DFT results

Q: What does PET-MAD-S 1.6 (machine-learned potential) give for ordered Fr2KI1.5Cl1.5 [P-3m1]?
A: The Debye temperature (elastic) is 105.5 K.

Task: estimate the DFT (r2SCAN) result for GaSi3C3N [Pm].
Answer: Debye temperature (elastic) 991.8 K

Q: What does MACE-MPA-0 (machine-learned potential) give for Ta5Pd [Cmmm]?
A: The Debye temperature (elastic) is 237.6 K.

Q: What does DFT (PBEsol) give for CaPdCuZn [R3m]?
A: The Debye temperature (elastic) is 266.6 K.

Task: estimate the DFT (PBEsol) result for Pb4SnSe2Te3 [C2/m] (remark: doubtful: it relaxed to a cell whose proportions differ from the given one's by over 8%).
Answer: Debye temperature (elastic) 199.1 K

Q: What does DFT (PBEsol) give for In3BNP3 [Cm]?
A: The Debye temperature (elastic) is 372.7 K.

Task: estimate the hybrid DFT (HSE06) result for RbTlIn2Cl4 [P2/m].
Answer: Debye temperature (elastic) 130.7 K

Task: estimate the DFT (PBEsol) result for Nb3As2P [Imm2].
Answer: Debye temperature (elastic) 476.8 K

Q: What does DFT (PBEsol) give for CaLaAgTe3 [Cmcm]?
A: The Debye temperature (elastic) is 143.3 K.

Q: What does DFT (PBEsol) give for CsLu2Br7 [Cmmm]?
A: The Debye temperature (elastic) is 178.2 K.

Q: What does DFT (PBEsol) give for NaMg2InSe4 [I-42m]?
A: The Debye temperature (elastic) is 186.5 K.

Task: estimate the PET-OMat-S (machine-learned potential) result for MnNiZnCd5 [Amm2].
Answer: Debye temperature (elastic) 242.4 K